Simulation summary

[N12] Sr5Pd2In (space group Fmmm, #69), Ba_{Sr} (3-fold site), 1/20 substitution: density of states within about 0.4 eV of the Fermi level = 0.618 states/eV per atom
[r2SCAN+D3(BJ)] PtTeSe4 (space group C2/m, #12), P_{Se} (2-fold site), 1/24 substitution: density of states within about 0.4 eV of the Fermi level = 0.338 states/eV per atom
[r2SCAN meta-GGA] ordered Zr0.5Ti0.5PdCuIn (space group P-4m2, #115), Pb_{In} (14-fold site), 1/8 substitution: density of states within about 0.4 eV of the Fermi level = 0.395 states/eV per atom
[r2SCAN+rVV10] Ti2NbSi2 (space group P4/mbm, #127), Sc_{Ti}, 1/12 substitution: density of states within about 0.4 eV of the Fermi level = 0.517 states/eV per atom
[WC] Hf4Zr3C2N5 (space group I4mm, #107), O_{C} (next to 6 Hf), doped with 25% oxygen: density of states within about 0.4 eV of the Fermi level = 0.295 states/eV per atom
[HSE06 hybrid DFT] TaMo6 (space group R-3, #148): density of states within about 0.4 eV of the Fermi level = 0.407 states/eV per atom
[HSE06 hybrid DFT] MgTi2C (space group P63/mmc): density of states within about 0.4 eV of the Fermi level = 0.509 states/eV per atom
[r2SCAN+D3(BJ)] Rb2NaNbOF5 (space group I4mm, #107), neutral Va_{F} (4-fold site), simulation box of 30 atoms (remark: doubtful: the average over energy may be far from the value at the Fermi level itself, and can even change the other way): density of states within about 0.4 eV of the Fermi level = 0.302 states/eV per atom
[SG4] Zr4CoPd (space group P4/mcc, #124): density of states within about 0.4 eV of the Fermi level = 1.182 states/eV per atom
[HSE06 hybrid DFT] CaPd7 (space group Fm-3m, #225), neutral Va_{Pd} (next to 12 Pd), simulation box of 32 atoms: density of states within about 0.4 eV of the Fermi level = 0.769 states/eV per atom
[r2SCAN meta-GGA] BaAgSi (space group P213), La substituting for Ba, 1 in 8: density of states within about 0.4 eV of the Fermi level = 0.461 states/eV per atom
[r2SCAN+SOC] Hf2Ti3Nb3C4 (space group P3m1, #156): density of states within about 0.4 eV of the Fermi level = 0.631 states/eV per atom
[GGA-PBEsol] Au5BiS4 (space group P-1, #2), P_{S} (2-fold site), 1/12 substitution: density of states within about 0.4 eV of the Fermi level = 0.232 states/eV per atom
[r2SCAN meta-GGA] MgNi3 (space group P-4m2, #115), neutral Va_{Ni} (12-fold site), simulation box of 24 atoms: density of states within about 0.4 eV of the Fermi level = 1.142 states/eV per atom
[GGA-PBEsol] Ca3Pd4Al4 (space group I-42m), neutral Ca vacancy (site 2 of 2), 33-atom cell: density of states within about 0.4 eV of the Fermi level = 0.479 states/eV per atom
[DFT-LDA] UB2C (space group R-3m, #166), P_{C}, 1/6 substitution: density of states within about 0.4 eV of the Fermi level = 1.091 states/eV per atom, spin polarisation near the Fermi level = 23.92 %, net spin moment of the cell = 7.046 μB, largest spin moment on one atom = 1.093 μB